Calculated properties

compound & space group & case & theory & remark & result \\
\hline
ordered In$_{0.125}$Al$_{0.875}$N & Cm & H-for-N substitution, an ordered alloy, on the 4b site with 3 Al + 1 In neighbours at a mean 1.92 Å, with chemical potentials relative to the elements of -0.71 eV for H and -0.2 eV for N & r²SCAN with HSE06 band edges & not checked against measurements & formation energy at the VBM for charge state +2 -0.18 eV; formation energy at the VBM for charge state +1 2.35 eV; formation energy at the VBM for charge state 0 4.85 eV; formation energy at the VBM for charge state -1 9.48 eV; formation energy at the VBM for charge state -2 14.57 eV; defect formation energy with E$_F$ halfway between the VBM and CBM 4.35 eV \\
α-Ga2O3 & R-3c & interstitial Fe, in the growth that favours it most, with chemical potentials relative to the elements of 0 eV for Fe & r²SCAN with HSE06 band edges & a lower state may be missing; not checked against measurements & formation energy at the VBM for charge state +2 -3.67 eV; formation energy at the VBM for charge state +1 0.62 eV \\
α-quartz silicon dioxide & - & interstitial Na atom, at the chemical-potential limit giving the lowest formation energy, Δμ(Na) = -0.95 eV (elemental reference) & r²SCAN with HSE06 band edges & a lower state may be missing; not checked against measurements & formation energy at the VBM for charge state +1 -4.07 eV; defect formation energy with E$_F$ halfway between the VBM and CBM -0.17 eV \\
Al$_7$BN$_8$ & Cm & interstitial Zn atom, ordered phase of the alloy, optimal growth conditions for incorporation, Zn chemical potential 0 eV relative to its elemental reference & r²SCAN with HSE06 band edges & a lower state may be missing; the guest may have taken a host atom's site; not checked against measurements & formation energy at the VBM for charge state +1 1.13 eV \\
paratellurite (tellurium dioxide) & - & H-for-O substitution, under the most favourable growth conditions for the dopant, Δμ_H = -0.77 eV and Δμ_O = -1.58 eV relative to the elemental phases & r²SCAN with HSE06 band edges & not checked against measurements & formation energy at the VBM for charge state +1 -0.39 eV; formation energy at the VBM for charge state 0 2.74 eV; formation energy at the VBM for charge state -1 5.44 eV; defect formation energy with E$_F$ halfway between the VBM and CBM 1.69 eV \\
alpha-aluminum oxide & - & P-for-O substitution, under the most favourable growth conditions for the dopant, Δμ_P = 0 eV and Δμ_O = -4.52 eV relative to the elemental phases & r²SCAN with HSE06 band edges & not checked against measurements & formation energy at the VBM for charge state +2 0.34 eV; formation energy at the VBM for charge state +1 3.11 eV; formation energy at the VBM for charge state 0 6.67 eV; formation energy at the VBM for charge state -1 11.27 eV; defect formation energy with E$_F$ halfway between the VBM and CBM 6.67 eV \\
cubic gallium antimonide & - & F-for-Sb substitution, under the most favourable growth conditions for the dopant, Δμ_F = -3.93 eV and Δμ_Sb = -0.42 eV relative to the elemental phases & r²SCAN+rVV10 with HSE06 band edges & an unsure finite-size correction; not checked against measurements & formation energy at the VBM for charge state 0 2.52 eV; formation energy at the VBM for charge state -2 3.38 eV; formation energy at the VBM for charge state -4 5.63 eV; defect formation energy with E$_F$ halfway between the VBM and CBM 2.50 eV \\
monoclinic hafnia & - & Ta-for-Hf substitution, under the most favourable growth conditions for the dopant, Δμ_Ta = -0.09 eV and Δμ_Hf = -2.83 eV relative to the elemental phases & r²SCAN with HSE06 band edges & not checked against measurements & formation energy at the VBM for charge state +1 -3.83 eV; formation energy at the VBM for charge state 0 0.64 eV; formation energy at the VBM for charge state -1 5.61 eV; formation energy at the VBM for charge state -3 17.12 eV; defect formation energy with E$_F$ halfway between the VBM and CBM -0.99 eV \\
anatase titania & I4$_1$/amd & N-for-O substitution, under the most favourable growth conditions for the dopant, Δμ_N = -1.03 eV and Δμ_O = -3.57 eV relative to the elemental phases & r²SCAN with HSE06 band edges & not checked against measurements & formation energy at the VBM for charge state +4 -5.31 eV; formation energy at the VBM for charge state +3 -3.22 eV; formation energy at the VBM for charge state +2 -1.42 eV; formation energy at the VBM for charge state +1 0.78 eV; formation energy at the VBM for charge state 0 2.30 eV; formation energy at the VBM for charge state -1 3.96 eV \\
wurtzite AlN & P63mc & interstitial C, in the growth that favours it most, with chemical potentials relative to the elements of 0 eV for C & r²SCAN with HSE06 band edges & a lower state may be missing; an unsure finite-size correction; not checked against measurements & formation energy at the VBM for charge state +4 0.53 eV; formation energy at the VBM for charge state +3 1.99 eV \\
ordered Sc$_{0.125}$Al$_{0.875}$N & Cm & Sn-for-Al substitution, ordered alloy, 2a site coordinated by 4 N at an average distance of 1.91 Å, under the growth conditions most favorable for this defect, Δμ_Sn = 0 eV and Δμ_Al = -2.23 eV relative to the elemental phases & r²SCAN with HSE06 band edges & the host itself is unstable; the chemical potentials are unsure; an unsure finite-size correction; not checked against measurements & formation energy at the VBM for charge state -4 24.22 eV \\
YAG (Y3Al5O12) & Ia-3d & B on Y's site, in the growth that favours it most, with chemical potentials relative to the elements of -5.15 eV for B and -8.43 eV for Y & r²SCAN with HSE06 band edges + a polaron self-interaction correction & not checked against measurements & formation energy at the VBM for charge state +1 2.04 eV \\